Crystal & System & Functional & Remark & Result \\
\hline
F⁻-assisted H2O2 oxidation of the Si–H bond in SiH3-H in water & 3 extra waters included explicitly, relative to the preassociated etchant at 1 M, multistep oxidation path & DLPNO-CCSD(T)/CBS//B3LYP-D4 plus ωB97M-V/SMD solvation & this method missed its lab check & Gibbs energy of the reactant complex relative to the separated reactants (25 °C) 19.7 kJ/mol; Gibbs energy of the first transition state relative to the separated reactants (Si-O forms and 2 H transfers, 25 °C) 80.6 kJ/mol; Gibbs energy of the intermediate relative to the separated reactants (adduct, 25 °C) 78.0 kJ/mol; Gibbs energy of the second transition state relative to the separated reactants (H-O forms, Si-H breaks, O-O breaks and H transfer, 25 °C) 117.8 kJ/mol; Gibbs energy of the product complex relative to the separated reactants (25 °C) -414.9 kJ/mol \\
the aqueous oxidation of the Si-Ge bond of Si(GeH3)(OH)2-GeH3 (a cluster model of SiGe) by HO2⁻ & 6 further explicit waters, etchant at 1 mol/L, multistep oxidation & ωB97M-V/C-PCM//B3LYP-D4 & this method missed its lab check & Gibbs energy of the reactant complex relative to the separated reactants (25 °C) -19.1 kJ/mol; Gibbs energy of the first transition state relative to the separated reactants (Si-O forms, 25 °C) 11.0 kJ/mol; Gibbs energy of the intermediate relative to the separated reactants (adduct, 25 °C) -14.5 kJ/mol; Gibbs energy of the second transition state relative to the separated reactants (Ge-O forms, Si-Ge breaks, O-O breaks and H transfer, 25 °C) 5.3 kJ/mol; Gibbs energy of the product complex relative to the separated reactants (25 °C) -474.1 kJ/mol \\